Crystal  Case  Theory  Shortest N(adsorbate)-Rh(surface) bond length [Å]
ZrCp(NMe2)3 adsorbed on bare Rh(111)  1.01 intact molecules per nm²  rev-vdW-DF2  2.15